First-principles data

## Ti_Sc at the Σ5 (310)[001] STGB in L1₂ Al3Sc, most stable site, solute coverage of 1 atom per 1.06 nm²
r2SCAN results
shortest Ti-Al distance from the solute: 2.77 Å
shortest Ti-Sc distance from the solute: 3.43 Å
Bader charge of the Ti solute: 0.89 e
Voronoi volume of the Ti solute: 16.6 Å³